Calculated properties

formula; symmetry; method; formation energy [eV/atom]
RbCuSe4 (rubidium copper selenide); P2_12_12_1; r²SCAN+rVV10; -0.5